First-principles data

Task: estimate the HSE result for Au$_{2}$HgGeTe$_{4}$ [I$\bar{4}$2m, No. 121].
Answer: density of states within about 0.2 eV of the Fermi level 0.031 states/eV per atom